a (100)-oriented MnGa₃ surface in P4₂/mnm (6.2 Å thin film) was studied in DFT-HSE06, where its electronic DOS in a window of about ±0.2 eV centered on the Fermi energy equals 0.422 states/eV per atom, its spin polarization near the Fermi level equals 16.67 % and its highest spin magnetic moment among all atomic sites equals 3.845 Bohr magnetons.
A slab cut parallel to the (100) plane of IrB (iridium monoboride) (~8 Å thick, outermost Ir replaced by Pt) was studied in TM, where its electronic DOS in a window of about ±0.2 eV centered on the Fermi energy equals 0.349 states/eV per atom.
A slab cut parallel to the (001) plane of WCr₂ (~13 Å thick, outermost Cr replaced by Mo) was studied in DFT-PBEsol, where its electronic DOS in a window of about ±0.2 eV centered on the Fermi energy equals 0.786 states/eV per atom.
The (001) surface of La2NiAgZn in P21/m (13.8 Å film) was studied in DFT-r2SCAN, where its electronic DOS in a window of about ±0.2 eV centered on the Fermi energy equals 0.744 states/eV per atom.
a (110)-oriented Mg₂IrZn₂ surface in C2/c (8.5 Å thin film) was studied in DFT-PBEsol, where its electronic DOS in a window of about ±0.2 eV centered on the Fermi energy equals 0.391 states/eV per atom.
a (111)-oriented face-centered cubic palladium surface (8.9 Å thin film) was studied in optB88-vdW, where its electronic DOS in a window of about ±0.2 eV centered on the Fermi energy equals 2.515 states/eV per atom.
Within DFT-HSE06, a slab cut parallel to the (100) plane of CaCo₂P₂ (about 8 Å thick, orientation given in the ordered crystal's axes, with barium in place of the outermost calcium) is found to have an electronic DOS in a window of about ±0.2 eV centered on the Fermi energy of 0.428 states/eV per atom.
Within DFT-r2SCAN, Ca₂Pd₂Ag in Immm is found to have an electronic DOS in a window of about ±0.2 eV centered on the Fermi energy of 0.304 states/eV per atom.
a (112̄0)-oriented Y₂Cu₂GeSn surface in P3m1 (8.7 Å thin film) was studied in BEEF-vdW (remark: doubtful), where its electronic DOS in a window of about ±0.2 eV centered on the Fermi energy equals 0.385 states/eV per atom.
Zr₄Cu₃ in I4/mmm was studied in DFT-r2SCAN, where its electronic DOS in a window of about ±0.2 eV centered on the Fermi energy equals 0.615 states/eV per atom.
The (110) surface of Au2GaSb in I-42d (8.0 Å film) was studied in DFT (LDA), where its electronic DOS in a window of about ±0.2 eV centered on the Fermi energy equals 0.440 states/eV per atom.
MgV₄AlC₂ in P6̄m2 was studied in r²SCAN+D3(BJ), where its electronic DOS in a window of about ±0.2 eV centered on the Fermi energy equals 0.595 states/eV per atom.
a (010)-oriented Sc₃FeC₄ surface in Immm (4.3 Å thin film) was studied in DFT-HSE06, where its electronic DOS in a window of about ±0.2 eV centered on the Fermi energy equals 0.318 states/eV per atom, its spin polarization near the Fermi level equals 25.54 % and its highest spin magnetic moment among all atomic sites equals 1.969 Bohr magnetons.
a (101̄1)-oriented Nb₆Ru₇ surface in R3̄m (13.1 Å thin film) was studied in DFT-PBEsol, where its electronic DOS in a window of about ±0.2 eV centered on the Fermi energy equals 1.022 states/eV per atom.
Within DFT-PBEsol, a (110) film of Ta2NbRu2Cu (about 8 Å thick, with Ir for the outermost Ru) is found to have an electronic DOS in a window of about ±0.2 eV centered on the Fermi energy of 0.731 states/eV per atom.
Within v2-sregTM, the (010) surface of IrAl3 in Cmcm (9.5 Å film) is found to have an electronic DOS in a window of about ±0.2 eV centered on the Fermi energy of 0.439 states/eV per atom.
The (101) surface of Co4Pt5Cu in P4/mmm (10.6 Å film) was studied in DFT-r2SCAN, where its electronic DOS in a window of about ±0.2 eV centered on the Fermi energy equals 0.681 states/eV per atom, its spin polarization near the Fermi level equals -46.78 % and its highest spin magnetic moment among all atomic sites equals 2.241 Bohr magnetons.
Within DFT-r2SCAN, a (100)-oriented TaRh₂Ni surface in I4/mmm (7.7 Å thin film) is found to have an electronic DOS in a window of about ±0.2 eV centered on the Fermi energy of 0.850 states/eV per atom.
Within r²SCAN+rVV10, the (110) surface of V8Co in I4/mmm (6.2 Å film) is found to have an electronic DOS in a window of about ±0.2 eV centered on the Fermi energy of 1.316 states/eV per atom.
Within DFT-PBEsol, FeB₄ (iron tetraboride) in P6₃/mmc is found to have an electronic DOS in a window of about ±0.2 eV centered on the Fermi energy of 0.352 states/eV per atom, a spin polarization near the Fermi level of 0.08 % and a highest spin magnetic moment among all atomic sites of 0.442 Bohr magnetons.
a (101̄0)-oriented Pd₂Cu₇ surface in P3̄1m (7.8 Å thin film) was studied in DFT-PBEsol, where its electronic DOS in a window of about ±0.2 eV centered on the Fermi energy equals 0.383 states/eV per atom.
Within DFT-r2SCAN, a (112̄0)-oriented Sc₄Ir₃Ag surface in R3̄m (9.1 Å thin film) is found to have an electronic DOS in a window of about ±0.2 eV centered on the Fermi energy of 0.587 states/eV per atom.
A slab cut parallel to the (101̄0) plane of LaScPd₂Ga₂ (~12 Å thick, outermost Ga replaced by Zn) was studied in optPBE-vdW, where its electronic DOS in a window of about ±0.2 eV centered on the Fermi energy equals 0.684 states/eV per atom.
a (112̄0)-oriented ScNbC₂ surface in P6₃/mmc (6.4 Å thin film) was studied in DFT-PBEsol, where its electronic DOS in a window of about ±0.2 eV centered on the Fermi energy equals 0.385 states/eV per atom.
Within DFT-r2SCAN, the (110) surface of TaO (tantalum(II) oxide) in Pm3̄m (15.8 Å thin film) is found to have an electronic DOS in a window of about ±0.2 eV centered on the Fermi energy of 0.408 states/eV per atom.
The (110) surface of Nb5In in P4/mmm (9.6 Å film) was studied in DFT-r2SCAN, where its electronic DOS in a window of about ±0.2 eV centered on the Fermi energy equals 1.091 states/eV per atom.
a (101̄1)-oriented Co₂NiCu₂ surface in R3̄m (6.4 Å thin film) was studied in DFT-r2SCAN, where its electronic DOS in a window of about ±0.2 eV centered on the Fermi energy equals 0.741 states/eV per atom, its spin polarization near the Fermi level equals -61.49 % and its highest spin magnetic moment among all atomic sites equals 2.057 Bohr magnetons.
Within r²SCAN+SOC, a (010)-oriented Hf₅C₄N surface in Immm (9.2 Å thin film) is found to have an electronic DOS in a window of about ±0.2 eV centered on the Fermi energy of 0.183 states/eV per atom.
Within BEEF-vdW, a (001)-oriented UPt surface in Cmcm (6.0 Å thin film) is found to have an electronic DOS in a window of about ±0.2 eV centered on the Fermi energy of 2.289 states/eV per atom, a spin polarization near the Fermi level of 58.17 % and a highest spin magnetic moment among all atomic sites of 2.185 Bohr magnetons.
Y₃MnAl₃Ge₂ in P6̄2m was studied in DFT-PBEsol (remark: not the ground state), where its electronic DOS in a window of about ±0.2 eV centered on the Fermi energy equals 0.571 states/eV per atom, its spin polarization near the Fermi level equals -61.15 %, its G_Hill equals 70.28 GPa, its VRH-averaged elastic modulus E equals 168.7 GPa, its C11 equals 164.2 GPa and its C12 equals 40.74 GPa.
Within DFT-r2SCAN, the (110) surface of Hf2TaNi in P4/mmm (8.8 Å film) is found to have an electronic DOS in a window of about ±0.2 eV centered on the Fermi energy of 1.121 states/eV per atom.
Within optPBE-vdW, the (100) surface of Pt2PdNi6 in P42/mnm (3.8 Å film) is found to have an electronic DOS in a window of about ±0.2 eV centered on the Fermi energy of 1.615 states/eV per atom, a spin polarization near the Fermi level of -68.79 % and a highest spin magnetic moment among all atomic sites of 0.915 Bohr magnetons.